Si replacing Hf near the interface of an amorphous HfO₂ layer on amorphous SiO₂, 0.3 Å from interface 2 in a-HfO₂, coordinated by 7 O | r²SCAN (remark: one site in one model; the glass itself may hold the carrier; not converged with the cell's size; the same calculation in HSE06 missed its lab check) | trap energy E_T − E_V for the 0/-2 transition, with respect to the a-HfO₂ valence band 4.16 eV
oxygen vacancy near the a-HfO₂/a-Al₂O₃ interface, 5.0 Å from interface 1 in a-Al₂O₃, coordinated by 3 Al | TASK (remark: one site in one model; includes a wider rearrangement of the stack; a lower state of another sort isn't counted; not converged with the cell's size; an unsure charge correction; a lower structure may be missing; the same calculation in HSE06 missed its lab check) | trap energy E_T − E_V for the +2/0 transition, with respect to the a-HfO₂ valence band 2.94 eV